* Sc₆IrAu₅ (space group Cmmm, orthorhombic): r²SCAN wavelength (dip in reflectance) 480 nm, reflectance (dip in reflectance) 23 %
* Ca₂Sn₂Bi (space group P4/mbm, tetragonal): r²SCAN+rVV10 wavelength (dip in reflectance) 420 nm, reflectance (dip in reflectance) 50 %
* Ag₂Zn₃ (space group I4/mmm, tetragonal): r²SCAN wavelength (dip in reflectance) 600 nm, reflectance (dip in reflectance) 68 %
* Ca₄MgB₃N₆ (space group Im3̄m, cubic): r²SCAN wavelength (dip in reflectance) 740 nm, reflectance (dip in reflectance) 3 %
* CaCuGa₆ (space group P4/mmm, tetragonal): r²SCAN wavelength (dip in reflectance) 720 nm, reflectance (dip in reflectance) 58 %
* La₃Ag₂Sn₄ (space group C2/m, monoclinic): r²SCAN wavelength (dip in reflectance) 450 nm, reflectance (dip in reflectance) 44 %
* Sc₃RuPt₂Ga₃ (space group P6̄2m, hexagonal): r²SCAN wavelength (dip in reflectance) 560 nm, reflectance (dip in reflectance) 43 %
* Zn₈In (space group I4/mmm, tetragonal): r²SCAN wavelength (dip in reflectance) 490 nm, reflectance (dip in reflectance) 76 %
* CaZrPt (space group P4/nmm, tetragonal): r²SCAN wavelength (dip in reflectance) 460 nm, reflectance (dip in reflectance) 25 %
* Ta4NiP (space group I422): r²SCAN wavelength (dip in reflectance) 570 nm, reflectance (dip in reflectance) 49 %
* Sr₂MgPd₄P₃ (space group P4̄m2, tetragonal): r²SCAN wavelength (dip in reflectance) 440 nm, reflectance (dip in reflectance) 26 %
* MgZn₅ (space group Cmmm, orthorhombic): r²SCAN wavelength (dip in reflectance) 490 nm, reflectance (dip in reflectance) 75 %
* Zn3Al (space group Pmmm): r²SCAN wavelength (dip in reflectance) 520 nm, reflectance (dip in reflectance) 75 %
* Sc₂TiPd₃ (space group Cmmm, orthorhombic): r²SCAN wavelength (dip in reflectance) 390 nm, reflectance (dip in reflectance) 32 %
* Nb₂MoMn (space group Fm3̄m, cubic): r²SCAN wavelength (dip in reflectance) 660 nm, reflectance (dip in reflectance) 55 %
* LaPt4Au (space group F-43m): r²SCAN wavelength (dip in reflectance) 600 nm, reflectance (dip in reflectance) 47 %
* Dy₄Ir₇Ge₆ (space group Im3̄m, cubic): r²SCAN wavelength (dip in reflectance) 410 nm, reflectance (dip in reflectance) 47 %
* Sc₄Au₃Sn (space group R3̄m, rhombohedral): r²SCAN wavelength (dip in reflectance) 590 nm, reflectance (dip in reflectance) 36 %
* Ta₃Nb₈ (space group C2/m, monoclinic): r²SCAN wavelength (dip in reflectance) 570 nm, reflectance (dip in reflectance) 49 %
* Ti₂V₂Ni (space group I4/mmm, tetragonal): r²SCAN wavelength (dip in reflectance) 440 nm, reflectance (dip in reflectance) 50 %
* Sc4PS3 (space group I4/mmm): r²SCAN wavelength (dip in reflectance) 520 nm, reflectance (dip in reflectance) 9 %
* HoAgSn (space group P6₃mc, hexagonal): r²SCAN wavelength (dip in reflectance) 400 nm, reflectance (dip in reflectance) 44 %
* BaAu₄Si₂ (space group Cmmm, orthorhombic): r²SCAN wavelength (dip in reflectance) 700 nm, reflectance (dip in reflectance) 49 %
* Ca₂Cu₃AlSi₄ (space group P4̄m2, tetragonal): r²SCAN wavelength (dip in reflectance) 710 nm, reflectance (dip in reflectance) 39 %
* Y₂AgSe (space group R3̄m, rhombohedral): r²SCAN+rVV10 wavelength (dip in reflectance) 580 nm, reflectance (dip in reflectance) 29 %
* Mg₄Ni₃Pd (space group R3̄m, rhombohedral): r²SCAN wavelength (dip in reflectance) 450 nm, reflectance (dip in reflectance) 50 %
* BaNb₂As₂ (space group I4/mmm, tetragonal): r²SCAN wavelength (dip in reflectance) 600 nm, reflectance (dip in reflectance) 36 %
* Y2PtZn16 (space group R3m): r²SCAN wavelength (dip in reflectance) 570 nm, reflectance (dip in reflectance) 54 %
* SrNiAsH (space group P4/nmm, tetragonal): r²SCAN wavelength (dip in reflectance) 430 nm, reflectance (dip in reflectance) 25 %
* VRh (space group Cmmm): r²SCAN wavelength (dip in reflectance) 520 nm, reflectance (dip in reflectance) 60 %
* Y2MgSn2 (space group P4/mbm): r²SCAN wavelength (dip in reflectance) 440 nm, reflectance (dip in reflectance) 47 %
* BaLa₄Al₅ (space group P4/mmm, tetragonal): r²SCAN wavelength (dip in reflectance) 600 nm, reflectance (dip in reflectance) 58 %